Simulation summary

As measured, Bi (phase not stated) has a mean surface energy of 0.55 J/m² (523 K). With optB88-vdW, we obtain for the (11-20) surface of rhombohedral bismuth [R-3m, no. 166] (11.5 Å thick) (remark: doubtful: it includes the strain energy of another functional's geometry) a γ_surf of 0.53 J m⁻².
With vdW-DF-cx, we obtain for the (11-20) surface of molybdenum mononitride [P63/mmc, no. 194] (5.7 Å thick) (remark: doubtful: it includes the strain energy of another functional's geometry) a γ_surf of 2.90 J m⁻².
With PET-OMAD-S (machine-learned potential), we obtain for the (11-20) surface of ordered CdS0.5Te0.5 [R3m, no. 160] (8.9 Å thick) a γ_surf of 0.23 J m⁻².
Calculations on the (110) surface of chalcopyrite copper indium diselenide [I-42d, no. 122] (4.1 Å thick) with DFT-PBEsol yield a γ_surf of 0.36 J m⁻².
With DFT-r2SCAN, we obtain for the (100) surface of Ag2Ga2SrZr [Imm2, no. 44] (4.3 Å thick) (remark: doubtful: it includes the strain energy of another functional's geometry) a γ_surf of 0.97 J m⁻².
With DFT (LDA), we obtain for the (001) surface of monoclinic hafnia (5.2 Å thick) (remark: doubtful: it includes the strain energy of another functional's geometry) a γ_surf of 1.71 J m⁻².
Measurements on the (111) surface of SrF2 (Fm-3m) find a surface energy of 0.43 J/m² (single crystal, (111) face, cleavage). With PET-OMat-S (machine-learned potential), we obtain for the (111) surface of strontiofluorite (strontium fluoride) (10.1 Å thick) a γ_surf of 0.36 J m⁻².
With DFT-r2SCAN, we obtain for the (11-20) surface of ordered PbS0.5Se0.5 [R-3m, no. 166] (4.2 Å thick) (remark: doubtful: it includes the strain energy of another functional's geometry) a γ_surf of 0.23 J m⁻².
Calculations on the (100) surface of Ni2Sc2Sn [P4/mbm, no. 127] (7.1 Å thick) with DFT-r2SCAN (remark: doubtful: it includes the strain energy of another functional's geometry) yield a γ_surf of 1.55 J m⁻².
Calculations on the (101) surface of MoCo [P4/mmm] (17.0 Å film) with DFT-PBEsol yield a γ_surf of 2.89 J m⁻².
Calculations on the (11-20) surface of Cd4CsP3 [R-3m, no. 166] (8.7 Å thick) with PBE+D3(BJ) (remark: doubtful: it includes the strain energy of another functional's geometry) yield a γ_surf of 0.63 J m⁻².
With revPBE+D3(BJ), we obtain for the (100) surface of beta-GaInO3 (19.4 Å thick) (remark: doubtful: it includes the strain energy of another functional's geometry) a γ_surf of 0.75 J m⁻².
Calculations on the (010) surface of GST-225 [Cm, no. 8] (12.0 Å thick) with DFT (LDA) (remark: doubtful: it includes the strain energy of another functional's geometry) yield a γ_surf of 0.26 J m⁻².
Calculations on the (100) surface of Ru2CoCuAl2 [Cmmm] (8.2 Å film) with WC (remark: doubtful: it includes the strain energy of another functional's geometry) yield a γ_surf of 2.55 J m⁻².
Calculations on the (010) surface of ordered In0.6Ga0.4P0.6As0.4 [Imm2, no. 44] (4.1 Å thick) with PET-MAD-S 1.6 (machine-learned potential) yield a γ_surf of 0.56 J m⁻².
Calculations on the (010) surface of HfPdSi [Pnma, no. 62] (7.8 Å thick) with DFT-PBE yield a γ_surf of 2.24 J m⁻².
Calculations on the (10-10) surface of O6TeW [R-3, no. 148] (5.9 Å thick) with DFT-PBEsol yield a γ_surf of 0.80 J m⁻².
With SevenNet-l3i5 (machine-learned potential), we obtain for the (001) surface of TiW2 [Fmmm, no. 69] (20.0 Å thick) a γ_surf of 2.94 J m⁻².
With PBE+D3, we obtain for the (010) surface of MgZnO2 [Cm] (6.5 Å film) (remark: doubtful: it includes the strain energy of another functional's geometry) a γ_surf of 1.48 J m⁻².
Calculations on the (100) surface of TiVO4 [I-4m2] (3.8 Å film) with CHGNet 0.3.0 (machine-learned potential) yield a γ_surf of 0.36 J m⁻².
Calculations on the (010) surface of AlAs3GaIn [Imm2, no. 44] (10.3 Å thick) with DFT-r2SCAN yield a γ_surf of 0.71 J m⁻².
Calculations on the (110) surface of As2Fe2LiZn [Pmma, no. 51] (3.8 Å thick) with MACE-MPA-0 (machine-learned potential) yield a γ_surf of 0.97 J m⁻².
With PET-OMAD-S (machine-learned potential), we obtain for the (11-20) surface of ordered YSc0.5Ga0.5N2 [R3m, no. 160] (8.2 Å thick) a γ_surf of 2.05 J m⁻².
Calculations on the (001) surface of Bi2Ca [Cmcm, no. 63] (6.8 Å thick) with optB88-vdW yield a γ_surf of 0.76 J m⁻².